Calculated properties

- perovskite (BaTiO3)_8 containing 1 Ti-site Y and 1 O-site F, most stable configuration found, fully relaxed, P1 symmetry, pseudocubic a ≤ b ≤ c: PBEsol on r²SCAN+rVV10 geometries (remark: not checked against measurements) mean Born effective charge of Ba along a 2.78 e, mean Born effective charge of Ba along b 2.75 e, mean Born effective charge of Ba along c 2.83 e, mean Born effective charge of Ti along a 5.77 e, mean Born effective charge of Ti along b 5.63 e, mean Born effective charge of Ti along c 5.40 e
- the gas-phase dissociation CoF2(NH2)⁺ → CoF2 + NH2⁺: ωB97M-V//ωB97X-D3(BJ) (remark: not checked against measurements; a ground state's spin is unsure) dissociation energy at 0 K 2.51 eV
- the reaction Pt(MeCp)(CH3)2* → Pt(CH3)2* + (MeCp)* on Pt(111): rev-vdW-DF2 (remark: this method puts whole depositions too far uphill) reaction energy (each species adsorbed separately) -0.35 eV
- gaseous bis(N,N'-diisopropylacetamidinato)magnesium (Mg(iPr-amd)2), C atom (bonded to H, N and 2 C; one of 4 alike), isolated molecular species: HSE06 ΔSCF on r²SCAN+rVV10 geometries (remark: its lab check passed, but lacked some of these elements) core-level C 1s binding energy (from the vacuum level, calibrated to one measured line) 290.92 eV, core-level C 1s binding-energy shift (relative to C bonded to 4 H in gaseous CH4) 0.08 eV
- gas-phase dissociative ionization e⁻ + n-C3F7I → C2F5 + CF2I⁺ + 2 e⁻, parent molecule: heptafluoro-1-iodopropane: PBE0-D3(BJ)//ωB97X-D3(BJ) thermochemical threshold energy at 0 K 11.57 eV
- sapphire (Al2O3), N-for-O substitution (NO), q = +5, N displaced from the lattice site on relaxation, similar to a vacancy–interstitial complex: r²SCAN on-site force constant of N (softest direction) 7.7 eV/Å², on-site force constant of N (intermediate direction) 51.4 eV/Å², on-site force constant of N (stiffest direction) 53.1 eV/Å²
- ZrO2 (polar orthorhombic, Pca2_1) co-doped with Gd on 3.12% and Sc on 3.12% of cation sites, with charge-compensating vacancies on 1.56% of the O sublattice, zero stress, one Zr30GdScO63 special quasirandom structure (SQS): GGA-PBEsol mean static permittivity (at fixed strain) 26.2, static permittivity along the long axis a (at fixed strain) 22.3, static permittivity along b (at fixed strain) 28.2, static permittivity along the polar axis c (at fixed strain) 28.2
- amorphous SiO2 with 4.1 OH per nm², reaction [CHO2]* + Mo(CO)6 → [CHO2]Mo(CO)5* + CO at a full inhibitor layer of HCOOH (bound by HCOOH + OH* → CHO2* + H2O; 4.1 per nm²), less one molecule per cell,, 1.45 nm² cell: optB88-vdW//r²SCAN+rVV10 (remark: not checked against measurements; from a constrained structure, not a true saddle; one patch of a glass that a learned potential made; the slab has a lower form) transition-state energy (relative to the separated reactants) 0.47 eV, activation barrier (from the adsorbed state) 1.51 eV